Computed values

* MoZrLi₂O₆ in R3̄, no. 148: DFT-LDA cell volume per atom 10.5 Å³/atom
* (110)-oriented MoWN surface in I4₁md, no. 109, thickness t = 6.0 Å: DFT (PBE) surface energy γ 2.73 J/m^2
* (110)-oriented GaZnNi₂ surface in P4/mmm, no. 123, thickness t = 4.0 Å: SevenNet-0 (machine-learned potential) surface energy γ 1.29 J/m^2
* ordered Hf₀.₇₅Zr₀.₂₅S₁.₅Se₀.₅ in Cm, no. 8: PBE+D3(BJ) calculated width of the largest electronic gap close to EF 0.407 eV, calculated energy of the lowest unoccupied state relative to the highest occupied state 0.407 eV
* ordered GaTe₀.₂₅Se₀.₂₅S₀.₅, neutral tellurium-on-selenium antisite defect (Te(Se)) in a sheet, 32-atom simulation cell: DFT (PBEsol) (remark: doubtful) ionization potential 5.47 eV
* (100)-oriented rutile-type RuO₂ surface, thickness t = 11.2 Å: DFT (PBEsol) surface energy γ 1.65 J/m^2
* GeS in R3m, sheet, 2 layers: rev-vdW-DF2 average nearest-neighbour interatomic distance 2.424 Å, vertical distance between the top and bottom atoms 6.004 Å, mean interlayer distance 4.644 Å
* ordered Sn₀.₅Ge₀.₅S₀.₅Se₀.₅ in Pmc2₁, no. 26, 2D form, 1-layer: GLLB-SC hole effective mass (harmonic mean over directions) 0.392 m0